When the reaction B-C + NH3 → B-NH2 + H-C of one molecule with one B-C bond in amorphous SiBCN with 8% H (modelled as Si28B24N54C8H10) (at one 1.62 Å bond picked as typical, with the attacked B bonded to 2 N and 1 C, and the leaving C to 3 B and 1 Si at angles of 104°, 113° and 133° to the bond, with the molecule beside it, before it reacts) is calculated with r2SCAN+rVV10 (remark: the glass is a bond-switching model; other bonds change too), the Bader charge of the attacked B is 2.14 e, the Bader charge of the leaving C is -2.58 e, the Bader charge of the molecule's N is -1.33 e and the Bader charge of the transferred H is 0.45 e.